First-principles data

r2SCAN gives TlRb$_5$O$_4$ (P2$_1$2$_1$2, No. 18) a relative mass loss Δm/m$_0$ for the first O$_2$ release step of 2.3 %.

HSE06 predicts that K2PtTe (Cmcm) has a computed band gap of 2.05 eV.

HSE06 predicts that Li$_2$Si$_2$O$_5$ (C2, No. 5) has a computed E$_g$ (direct) of 6.86 eV.

r²SCAN+U gives ReNi$_2$Sr$_6$O$_{12}$ (P1, No. 1) a V/N of 14.4 A^3/atom.